Calculated properties

- RbVO2(IO3)2 (P-1, #2): r2SCAN CBM effective mass 6.60 m0
- Ba3CaRu2O9 (P63/mmc): r2SCAN CBM effective mass 3.60 m0
- AgRhS2 (P3m1, #156): r2SCAN CBM effective mass 0.34 m0
- NaTlBeF4 (P21/m, #11): r2SCAN+rVV10 CBM effective mass 1.10 m0
- Sr3As4S9 (Pna21, #33): r2SCAN CBM effective mass 1.40 m0
- Cs2Tl3AgF12 (R-3m, #166): r2SCAN CBM effective mass 0.65 m0
- K2Sr3Si3O10 (C2/c, #15): r2SCAN CBM effective mass 0.45 m0
- langbeinite-type Cs2Ca2Be3F12: r2SCAN CBM effective mass 0.56 m0
- SrCuSb (P63/mmc, #194): HSE06 + spin-orbit coupling CBM effective mass 0.75 m0
- Li2CeAs2 (P-3m1, #164): r2SCAN CBM effective mass 30.00 m0
- Ba3Sc2Sb4 (C2/m): r2SCAN+rVV10 CBM effective mass 2.20 m0
- NaBi3O4Cl2 (Amm2, #38): r2SCAN CBM effective mass 0.57 m0
- LiURuO6 (P-31c, #163): r2SCAN CBM effective mass 5.70 m0
- Sc2O2Se (I4/mmm, #139): r2SCAN CBM effective mass 2.70 m0
- Ag15Nb2V3S20 (P-42m, #111): r2SCAN+rVV10 CBM effective mass 6.60 m0
- InSnS2Br (P21/m): r2SCAN+rVV10 CBM effective mass 0.49 m0
- KThBr5 (Cmcm, #63): r2SCAN+rVV10 CBM effective mass 33.00 m0
- manganese monoselenide (MnSe) (R-3m, #166): r2SCAN CBM effective mass 1.10 m0
- FrKAt2 (R-3m, #166): r2SCAN+rVV10 CBM effective mass 0.28 m0
- Ba2AgNpS5 (Cmc21): r2SCAN+rVV10 CBM effective mass 8.50 m0
- perovskite gadolinium orthogallate: r2SCAN CBM effective mass 0.54 m0
- C10H18MgN12O6 (P-1, #2): r2SCAN+rVV10 CBM effective mass 5.80 m0
- BaIn2Sb4 (Pnma): r2SCAN+rVV10 CBM effective mass 0.22 m0
- KCuMgSe2 (P2/c, #13): r2SCAN+rVV10 CBM effective mass 0.55 m0
- Ca2(O2)F2 (C2/m, #12): r2SCAN CBM effective mass 1.50 m0
- caesium tetrachloroaluminate (CsAlCl4) (Pnma, #62): r2SCAN+rVV10 CBM effective mass 0.44 m0
- K2AsH (Cmcm, #63): r2SCAN+rVV10 CBM effective mass 0.30 m0
- C8H14Cl2N10 (P-1, #2): r2SCAN+rVV10 CBM effective mass 2.50 m0
- CsCrP2S7 (C2, #5): r2SCAN CBM effective mass 5.30 m0
- C6H9N3S (P-1, #2): r2SCAN+rVV10 CBM effective mass 3.50 m0
- Rb2Mg2S3 (C2/m): r2SCAN+rVV10 CBM effective mass 0.34 m0
- KAuC2 (P4/mmm, #123): r2SCAN CBM effective mass 0.42 m0